Computed values

According to DFT-HSE06, the complex formed by N replacing O and W replacing Hf in ordered Hf₀.₅Zr₀.₅O₂ (No. 7) (polar orthorhombic phase, Hf and Zr in alternate (001) planes, charge 0, spin 1/2, on the O site with 2 Hf and 1 Zr at a mean 2.11 Å, about C1 symmetry, nucleus: Zr with 7 O at 2.04 to 2.28 Å, 3.4 Å from the atom with the most spin) (remark: not checked against measurements) has a C_Q(⁹¹Zr) of -21.8 MHz and a η of 0.80.